* P2O5-SiO2 glass with an atomic ratio Si:P of 8:1 (model composition Si₃₂P₄O₇₄), reaction P-O + HCl → P-Cl + H-O of one molecule with one P-O bond, at one 1.57 Å bond picked as typical, with the attacked P bonded to 4 O, and the leaving O to 1 P and 1 Si at an angle of 122° to the bond, before the molecule comes: r²SCAN+rVV10 (remark: the glass is a bond-switching model) QTAIM charge of the attacked P center 3.77 e, Bader effective charge of the departing O atom -1.59 e
* a-InGaZnO₄ (cooling rate 3 K/ps), O atom (bonded to 1 In and 2 Ga; 3.15 Å from the defect) at an O vacancy (charge +2; the missing O was bonded to 2 Ga and 1 Zn; nearest metals Ga at 1.9 Å, Zn at 1.9 Å, Ga at 2.0 Å, Zn at 3.2 Å and Zn at 3.3 Å): r²SCAN (remark: such values missed their lab check; a learned potential made the glass) C_Q(¹⁷O) 5.86 MHz, EFG asymmetry parameter η 0.40